DFT results

Compound & Space group & Case & Theory & Remark & Result \\
\hline
HfZrO4 & Pc, No. 7 & substitutional silicon impurity at the hafnium site paired with a substitutional scandium impurity at the hafnium site, polar orthorhombic phase, Hf and Zr in alternate (001) planes, charge 0, spin 1/2, about C1 symmetry, nucleus: Zr with 7 O at 2.01 to 2.50 Å, 2.5 Å from the atom with the most spin & DD-PBE0 on HSE06 geometries & a lower, rearranged state exists & quadrupole coupling eQVzz/h of ⁹¹Zr -63.1 MHz; net spin on the atom (in its Voronoi cell) -0.004 electrons \\
amorphous indium gallium zinc oxide with an atomic ratio of In:Ga:Zn = 5:1:3 & - & H atom (of a hydroxyl; nearest O at 0.997 and 1.72 Å; its O has Zn at 2.02 Å (which has 4 O), Zn at 2.03 Å (4 O), Zn at 2.08 Å (4 O)) at interstitial H (charge +1; as a hydroxyl; nearest metals Zn at 2.3 Å, Zn at 2.4 Å, Zn at 2.6 Å, In at 2.8 Å and Zn at 3.0 Å) & HSE06 on r2SCAN geometries & such values missed their lab check, which had only other elements; a learned potential made the glass & quadrupole coupling C_Q of ²H 0.203 MHz; field-gradient asymmetry η 0.03 \\
MoSSe bilayer sliding from AbA BcB to AbA CaC stacking, lower layer S-Mo-Se and upper layer Se-Mo-S from the bottom & - & at -4% biaxial strain, sites lettered from the bottom, anions in capitals & LDA & not checked against measurements; the LDA lacks long-range dispersion & interlayer binding energy 11.71 meV/Å² \\
wurtzite AlN & P63mc & Be on Al's site next to Ca on Al's site, charge -1, spin 1/2, about C1 symmetry, nucleus: N with 1 Be at 1.80 Å and 3 Al at 1.88 to 1.89 Å, 2.62 Å from the atom with the most spin & r2SCAN on HSE06 geometries & in a test radical the isotropic part was over 25% off the all-electron value & isotropic ¹⁴N hyperfine coupling a 17.3 MHz; axial ¹⁴N hyperfine coupling b (A∥ = a + 2b) 6.44 MHz \\
amorphous InGaZnO4 slab bearing 6.9 OH per square nanometer of surface & - & band of the bend of OH bonded to Ga and In (the 2nd highest in wavenumber of 3 such; one mode per cell) at the reacting site before the step O-H* + O-SiH2(NEt2)* → (O)2SiH2* + HNEt2 (earlier: SiH2(NEt2)2 binds at O-H and loses NEt2 as HNEt2), 1.2 nm² cell & r2SCAN+rVV10 & one small patch, and a learned potential made the glass & share of the named motion in the band 79 % \\
surface reaction Pt(CH3)F5(ads) + H(ads) → PtF5(ads) + CH4(ads) on Pt(111) & - & - & rev-vdW-DF2 & this method puts whole depositions too far uphill & reaction energy (each species adsorbed separately) 0.20 eV \\
substitutional C on an O site with added H near the amorphous SiO2/amorphous InGaZnO4 interface & - & 6.7 Å into the amorphous InGaZnO4 from interface 2 & HSE06 & one site in one model; includes a wider rearrangement of the stack; an unsure charge correction; its depth differs with its charge; the passivant doesn't stay bonded at the defect; a nearby site is lower; a lower state of another sort isn't counted; not checked against measurements & binding energy (positive if bound) relative to a free H atom (Fermi level at the VBM of amorphous InGaZnO4) 5.28 eV; binding energy (positive if bound) relative to a free H atom (Fermi level at mid-gap of amorphous InGaZnO4) 3.97 eV; binding energy (positive if bound) relative to a free H atom (Fermi level at the CBM of amorphous InGaZnO4) 2.66 eV \\
the reaction SiH3N(CH3)2* → SiH2N(CH3)2* + H* on Ru/Si-terminated CsCl-type RuSi(110) precovered with 12.3 F per nm² & - & 0.97 nm² cell & rev-vdW-DF2 & the layer has a lower arrangement that the search missed; the surface itself rearranges; counts from the reactant's rearranged layer; may include a further rebuilding of the surface & Si-H distance in the transition state (breaking bond) 2.91 Å; magnitude of the transition state's imaginary frequency (rigid slab) 545 cm-1; net Bader charge on the adsorbate in the transition state 0.32 e; zero-point correction to the forward barrier -0.05 eV \\
bare Co(0001) & - & surface Co atom (bonded to 9 Co, and to Zn of the adsorbate; level with the adsorbate-free surface's top heavy atom; one of 3 alike) beside the adsorbed product of the step ZnEt* → Zn* + Et* (earlier: ZnEt2 dissociates at its bond to Et), coverage 1.19 per nm² & RPBE ΔSCF on r2SCAN+rVV10 geometries & its lab check passed, but had no case like this; the product may have lower forms; about the mean of a spin-split line & core-level Co 2p3/2 binding-energy shift (relative to the substrate's own line) -0.15 eV \\
Al-terminated RuAl(100) with 5.6 Cl per nm² preadsorbed plus a further adsorbed Cl atom & - & 1.07 nm² cell & rev-vdW-DF2 & this method missed its lab check on clean surfaces; the search may have missed a lower arrangement of the layer & adsorption energy (negative if bound) -3.72 eV; change in adsorption energy from the clean surface (positive if weaker) 0.49 eV \\
InGaZnO4 (R3m) doped with fluorine to 4.9×10²⁰ atoms/cm³ (1% of the oxygen sites) & - & crystal with Ga and Zn in separate layers, periodic array of neutral dopants, site beside 1 Ga and 3 Zn, at the undoped r2SCAN lattice, site symmetry 3m, no spin-orbit coupling & TASK on r2SCAN geometries & not checked against measurements; another form is close in energy, and other methods may prefer it & Fermi level above the conduction band edge 0.711 eV \\
diamond cubic Si & Fd-3m & Zn on Si's site next to interstitial Cr, net spin 4 μB at charge 0 and 5 μB at charge -1 & DD-r2SCAN & such barriers missed their lab check, and real ones can be far lower & Marcus capture barrier (electron capture at charge 0) 0.15 eV; Marcus capture barrier (hole capture at charge -1) 1.79 eV \\
hydroxylated wurtzite ZnO(0001), with 5.6 bridging OH per nm² & - & surface O atom (bonded to Zn, and to Sn of the adsorbate; 0.7 Å above the adsorbate-free surface's top heavy atom) beside the adsorbed product of the step O-H* + Sn(tBu)(NMe2)3 → O-Sn(tBu)(NMe2)2* + HNMe2, coverage 0.92 per nm² & r2SCAN ΔSCF on r2SCAN+rVV10 geometries & its lab check passed, but had no case like this; the slab has an unscreened polarization field; the product may have lower forms & final-state (screening) part of the O 1s shift (relative to the substrate's own line) -0.03 eV \\
beta-Si3N4 & P63/m, No. 176 & nitrogen vacancy defect paired with a substitutional phosphorus impurity at the silicon site, on the N site with 3 Si neighbours at a mean 1.74 Å, net spin 1 μB at charge -1 and 0 μB at charge -2 & HISS & one charge is never the lowest (negative U); other motions may carry the capture; the carrier changes its orbital on the way; such barriers missed their lab check, and real ones can be far lower & Marcus capture barrier (hole capture at charge -2) 1.80 eV \\
HfO2/SiO2 on Si0.75Ge0.25(001) pseudomorphically strained to Si & - & O atom (bonded to 2 Si at 1.59 to 1.66 Å with an angle of 150°; 2.5 Å from the defect's centre; 1.0 Å into the amorphous SiO2 from the Si0.75Ge0.25/SiO2 interface at the channel's upper face) at an O vacancy with added F (charge -1; 0.6 Å into the amorphous SiO2 from the Si0.75Ge0.25/SiO2 interface at the channel's upper face) in a stack & HSE06 ΔSCF & atoms' shifts narrowly missed their lab check; one small model of the interface; the alloy is an ordered stand-in & core-level O 1s binding-energy shift (relative to the same atom without the defect) -0.49 eV \\
IrAl(001)/PbZr0.5Ti0.5O3(001)/IrAl(001) capacitor (P4mm film, Ir-terminated electrodes) under short-circuit boundary conditions & - & 16 cation planes thick, ending in (Zr,Ti)O2 below and PbO above, ordered alloy, CsCl-type IrAl strained to fit the film, abrupt single-domain model, at the top electrode & RPBE on r2SCAN+rVV10 geometries & the same calculation in r2SCAN+rVV10 missed its lab check; the electrode is strained by up to 5.7%; sensitive to the k-mesh; carriers spilled into the film in r2SCAN+rVV10, so barriers and fields reflect a pinned band edge, not the interface; includes any change in the interface's bonding & change in the electron barrier on polarization switching (pointing away from the electrode minus toward it) 0.17 eV \\